Computed values

Compound & Symmetry & Case & Method & Remark & Result \\
\hline
tellurantimony (Sb$_{2}$Te$_{3}$) & - & conduction electrons & r2SCAN + SOC & The undoped crystal's own electrons and holes change the coefficient by 10 μV/K or more up to 10¹⁸ per cm³ at 300 K, up to 10¹⁹ at 600 K and up to 10²⁰ at 900 K, and the second set's often at heavier doping and lower temperature too. Those values, of which some even have their sign reversed, hang on the gap, and on giving electrons and holes the same relaxation time. r2SCAN usually makes a gap too narrow. HSE06 gives these bands a gap of 0.05 eV & maximum PF/τ at 300 K with a Seebeck coefficient of at least 100 μV/K in magnitude 5.4 ×10¹⁰ W/(m K² s); maximum PF/τ at 600 K with a Seebeck coefficient of at least 100 μV/K in magnitude 17 ×10¹⁰ W/(m K² s) \\
DyCuOSe & P4/nmm & electrons & r2SCAN + SOC & - & maximum PF/τ at 600 K with a Seebeck coefficient of at least 100 μV/K in magnitude 5.7 ×10¹⁰ W/(m K² s) \\
RbErS$_{2}$ & R-3m, No. 166 & holes & r2SCAN + SOC & - & maximum PF/τ at 300 K 7.8 ×10¹⁰ W/(m K² s); maximum PF/τ at 600 K 20 ×10¹⁰ W/(m K² s); maximum PF/τ at 900 K 38 ×10¹⁰ W/(m K² s) \\
Tl2HgSnTe4 & I-42m & holes & r2SCAN + SOC & The undoped crystal's own electrons and holes change the coefficient by 10 μV/K or more up to 10¹⁸ per cm³ at 300 K, up to 10¹⁹ at 600 K and up to 10²⁰ at 900 K, and the second set's often at heavier doping and lower temperature too. Those values, of which some even have their sign reversed, hang on the gap, and on giving electrons and holes the same relaxation time. r2SCAN usually makes a gap too narrow. HSE06 gives these bands a gap of 0.38 eV & maximum PF/τ at 300 K with a Seebeck coefficient of at least 100 μV/K in magnitude 3.2 ×10¹⁰ W/(m K² s); maximum PF/τ at 600 K with a Seebeck coefficient of at least 100 μV/K in magnitude 7.6 ×10¹⁰ W/(m K² s); maximum PF/τ at 900 K with a Seebeck coefficient of at least 100 μV/K in magnitude 18 ×10¹⁰ W/(m K² s) \\
BaNbO$_{2}$N & P4mm, No. 99 & conduction electrons & r2SCAN + SOC & - & maximum PF/τ at 300 K 9.4 ×10¹⁰ W/(m K² s); maximum PF/τ at 600 K 23 ×10¹⁰ W/(m K² s); maximum PF/τ at 900 K 35 ×10¹⁰ W/(m K² s) \\
YZnInSe$_{3}$ & Cmcm, No. 63 & conduction electrons & r2SCAN + SOC & - & maximum PF/τ at 300 K 33 ×10¹⁰ W/(m K² s); maximum PF/τ at 600 K 68 ×10¹⁰ W/(m K² s); maximum PF/τ at 900 K 92 ×10¹⁰ W/(m K² s) \\
SrBiF$_{7}$ & P2$_{1}$/m, No. 11 & holes & r2SCAN + SOC & The holes are so heavy that they may hop rather than move in bands, which the calculation assumes & maximum PF/τ at 300 K 7.7 ×10¹⁰ W/(m K² s); maximum PF/τ at 600 K 12 ×10¹⁰ W/(m K² s); maximum PF/τ at 900 K 12 ×10¹⁰ W/(m K² s) \\
Ge$_{3}$Te$_{2}$Se & P3m1, No. 156 & holes & r2SCAN + SOC & The undoped crystal's own electrons and holes change the coefficient by 10 μV/K or more up to 10¹⁸ per cm³ at 600 K and up to 10¹⁹ at 900 K, and the second set's often at heavier doping and lower temperature too. Those values, of which some even have their sign reversed, hang on the gap, and on giving electrons and holes the same relaxation time. r2SCAN usually makes a gap too narrow. HSE06 gives these bands a gap of 0.57 eV & maximum PF/τ at 300 K with a Seebeck coefficient of at least 100 μV/K in magnitude 8.7 ×10¹⁰ W/(m K² s); maximum PF/τ at 600 K with a Seebeck coefficient of at least 100 μV/K in magnitude 44 ×10¹⁰ W/(m K² s) \\
SnGe2Si & I-42d & electrons & r2SCAN + SOC & The undoped crystal's own electrons and holes change the coefficient by 10 μV/K or more up to 10¹⁸ per cm³ at 600 K and up to 10¹⁹ at 900 K, and the second set's often at heavier doping and lower temperature too. Those values hang on the gap, and on giving electrons and holes the same relaxation time. r2SCAN usually makes a gap too narrow. HSE06 gives these bands a gap of 0.92 eV & maximum PF/τ at 300 K 21 ×10¹⁰ W/(m K² s); maximum PF/τ at 600 K 68 ×10¹⁰ W/(m K² s); maximum PF/τ at 900 K 130 ×10¹⁰ W/(m K² s) \\
Li$_{2}$UMo$_{2}$O$_{10}$ & P-1, No. 2 & holes & HSE06 + SOC & The holes are so heavy that they may hop rather than move in bands, which the calculation assumes & maximum PF/τ at 300 K 4.7 ×10¹⁰ W/(m K² s); maximum PF/τ at 600 K 3.1 ×10¹⁰ W/(m K² s); maximum PF/τ at 900 K 3.1 ×10¹⁰ W/(m K² s) \\
ordered CdTe$_{0.2}$S$_{0.8}$ & I-4m2, No. 119 & conduction electrons & r2SCAN + SOC & The undoped crystal's own electrons and holes change the coefficient by 10 μV/K or more up to 10¹⁸ per cm³ at 900 K, and the second set's often at heavier doping and lower temperature too. Those values hang on the gap, and on giving electrons and holes the same relaxation time. r2SCAN usually makes a gap too narrow. HSE06 gives these bands a gap of 1.21 eV & maximum PF/τ at 300 K 1.4 ×10¹⁰ W/(m K² s); maximum PF/τ at 600 K 4.0 ×10¹⁰ W/(m K² s); maximum PF/τ at 900 K 7.2 ×10¹⁰ W/(m K² s) \\
ordered MgTe$_{0.5}$Se$_{0.5}$ & P3m1, No. 156 & conduction electrons & r2SCAN + SOC & - & maximum PF/τ at 300 K 1.9 ×10¹⁰ W/(m K² s); maximum PF/τ at 600 K 5.3 ×10¹⁰ W/(m K² s); maximum PF/τ at 900 K 9.6 ×10¹⁰ W/(m K² s) \\
ordered AgGaSe$_{0.5}$S$_{1.5}$ & C2, No. 5 & holes & HSE06 + SOC & - & maximum PF/τ at 300 K 14 ×10¹⁰ W/(m K² s); maximum PF/τ at 600 K 33 ×10¹⁰ W/(m K² s); maximum PF/τ at 900 K 44 ×10¹⁰ W/(m K² s) \\
InGa2AlS6 & C2/c & electrons & r2SCAN + SOC & - & maximum PF/τ at 300 K 7.7 ×10¹⁰ W/(m K² s); maximum PF/τ at 600 K 24 ×10¹⁰ W/(m K² s); maximum PF/τ at 900 K 38 ×10¹⁰ W/(m K² s) \\
Ga$_{2}$Se$_{2}$S & Cc, No. 9 & holes & HSE06 + SOC & - & maximum PF/τ at 300 K 8.9 ×10¹⁰ W/(m K² s); maximum PF/τ at 600 K 21 ×10¹⁰ W/(m K² s); maximum PF/τ at 900 K 29 ×10¹⁰ W/(m K² s) \\
Na$_{3}$PaF$_{8}$ & I4/mmm, No. 139 & conduction electrons & r2SCAN + SOC & The electrons are so heavy that they may hop rather than move in bands, which the calculation assumes & maximum PF/τ at 300 K 1.1 ×10¹⁰ W/(m K² s); maximum PF/τ at 600 K 0.60 ×10¹⁰ W/(m K² s); maximum PF/τ at 900 K 0.41 ×10¹⁰ W/(m K² s) \\